## Hf2ZrNi4Sb4 (I-42m)
DFT-HSE06 results
computed E_g: 0.9 eV

## MoWO6 (P-1)
BEEF-vdW results
computed E_g: 1.8 eV